DFT results

Sr₂SeBr₂ (R3̄m) by HSE06+D3 => lattice constant a 4.486 Å, lattice constant c 29.88 Å, density 3.961 g/cm³, mean distance to the nearest neighbour 3.058 Å, mean spacing of the layers 9.959 Å
L12 TiRh₃, Re-for-Ti substitution (Re_Ti), 1/8 substitution by r2SCAN => lattice constant a 3.819 Å, mean distance from the doped site to its 12 nearest neighbours 2.674 Å, change in volume per atom -0.125 %